DFT results

HSE06 predicts that KNa₂CuO₂ (I4/mmm) has a computed bandgap energy of 3.28 eV.
PBEsol gives CaFe₂Si₂ (I4/mmm) (uniaxial strain ∥ [100]: -2%) a V/N of 14.7 Å3/atom.
PET-OMat-S (machine-learned potential) predicts that CsRbH2S2 (Pm) (-0.75% biaxial strain in the (100) plane) has a wavenumber of the lowest-lying optical phonon at the Brillouin zone centre (negative if imaginary) of 35.30 cm^-1.
LDA gives AlZrZn₂ (Amm2) a computed bandgap energy of 0.00 eV.
LDA gives Mg4Co3PtSb4 (P-43m) (remark: doubtful: it includes the strain energy of another functional's geometry) a ΔE_f of -0.33 eV per atom.
r2SCAN+D3(BJ) gives Ag₂HgSiTe₄ (Pmn2₁) (remark: doubtful: it includes the strain energy of another functional's geometry) a ΔE_f of -0.11 eV per atom.
SevenNet-0 (machine-learned potential) predicts that NaBaNb₂O₆ (P4/mmm) has a ΔE_f of -2.63 eV per atom.
SCAN+rVV10 predicts that ZrMn2O6 (P-31m) (remark: not the ground state) has a maximum atom-resolved spin moment of 2.697 Bohr magnetons.
MACE-MPA-0 (machine-learned potential) predicts that Mg3GeO (Pm-3m) has a V/N of 15.6 Å3/atom.
PBEsol predicts that Y2AlInO6 (Cm) has a V/N of 12.7 Å3/atom.
r2SCAN gives SrCa2CuN (P4/mmm) a V/N of 24.2 Å3/atom.
SevenNet-l3i5 (machine-learned potential) predicts that RbGeSbBr₆ (P312) has an elastic tensor component C44 of 4.24 GPa, a Hill-averaged Poisson ratio of 0.308, an aggregate compressional wave velocity V_P of 2.134 km/s, a transverse sound velocity v_t of the polycrystalline aggregate of 1.124 km/s and a Debye temperature from elastic constants of 109.3 K.